{"formula": "(001)-oriented La1 Mn1 N2 surface", "sg": "Pmmn, #59", "case": "top layer N, then La, from the bulk band edges", "xc": "r2SCAN meta-GGA", "ionization energy [eV]": 2.65}
{"formula": "Sr2SmSbO6", "sg": "P21/c", "case": "(001) surface, ending in O over 2 Sr, from the bulk band edges", "xc": "r2SCAN meta-GGA", "remark": "4f levels left out", "ionization energy [eV]": 4.60}
{"formula": "(100)-oriented α-MnSe surface", "sg": "Fm-3m, #225", "case": "top layer MnSe, then MnSe, from the bulk band edges", "xc": "HSE06 hybrid DFT", "ionization energy [eV]": 5.17}
{"formula": "(0001)-oriented S1 Se1 W1 surface", "sg": "P-6m2, #187", "case": "top layer S, then W, from the bulk band edges", "xc": "HSE06 hybrid DFT", "ionization energy [eV]": 5.36}
{"formula": "(110)-oriented ordered Mg0.25Hg0.75Se surface", "sg": "P-43m, #215", "case": "top layer Hg2Se2, then MgHgSe2, from the bulk band edges", "xc": "HSE06 hybrid DFT", "ionization energy [eV]": 6.13}
{"formula": "(001)-oriented Ba1 O4 U1 surface", "sg": "Pbcm, #57", "case": "top layer O, then UO, from the bulk band edges", "xc": "r2SCAN meta-GGA", "ionization energy [eV]": 5.68}
{"formula": "(11-1)-oriented ordered GeTe0.8Se0.2 surface", "sg": "C2/m, #12", "case": "top layer half a plane of Se, then Ge, from the bulk band edges", "xc": "HSE06 hybrid DFT", "ionization energy [eV]": 4.39}
{"formula": "(111)-oriented Cu1 Gd2 O4 surface", "sg": "Cmce, #64", "case": "top layer O, then 2 Cu, from the bulk band edges", "xc": "HSE06 hybrid DFT", "ionization energy [eV]": 6.05}